Simulation summary

Formula, Symmetry, System, Functional, Remark, Result
rhombohedral CoI₃, "R3̄, no. 148", -, DD-r2SCANH, -, calculated minimum vertical band gap 1.862 eV
monoclinic MgZnSi₂P₄, "Cm, no. 8", -, DFT (LDA), doubtful, hole eff. mass (directional harmonic avg.) 0.548 m_e
monoclinic Na₂YBiTe₄, "P2/m, no. 10", -2% biaxial strain parallel to (100), hybrid DFT (HSE06), -, calculated band gap 2.04 eV
LuFe2Si2, I4/mmm, -, BLYP, -, V/N 15.1 Å³/atom
orthorhombic Ca₄NPSe, "Cmcm, no. 63", -, hybrid DFT (HSE06), -, calculated band gap 1.69 eV
BiSb3Se4Te2, Pm, -, PET-OMat-S+D3(BJ) (machine-learned potential), without LO-TO splitting, maximum zone-center phonon frequency (no LO-TO splitting) 180 1/cm
PbSnSeS, Pmm2, +3% biaxial strain in the (100) plane, DFT (PBEsol), -, V/N 27.2 Å³/atom
tetragonal MnOsAl, "P4/nmm, no. 129", -, DFT (PBEsol), -, density of states within about 0.2 eV of the Fermi energy 0.882 states/eV per atom; Hill-averaged shear modulus GH 136.4 GPa; Young's modulus E in the Hill approximation 346.9 GPa; C11 422.1 GPa; C12 175.0 GPa; C13 207.3 GPa
monoclinic Na₂Pb₂S₃, "C2/m, no. 12", "ε_[001] = -0.75%, uniaxial", HSE12, -, calculated band gap 2.11 eV
monoclinic Rb₃Sc₃TeSe₅, "Cm, no. 8", -, DFT (r2SCAN), -, mass density 4.406 g/cm³; average nearest-neighbour interatomic distance 2.893 Å; a 7.056 Å; lattice parameter b 12.22 Å; c-axis length 8.329 Å; β (conventional cell) 106.4 °
trigonal PbGe₄C, "P3m1, no. 156", using the SnGe₄C cell parameters, PET-MAD-S 1.6 (machine-learned potential), -, lowest q = 0 optical phonon frequency ν_opt (minus sign if imaginary) 18.63 1/cm
tetragonal Ga₂CO, "I4̄2d, no. 122", -, WC, -, calculated band gap 1.55 eV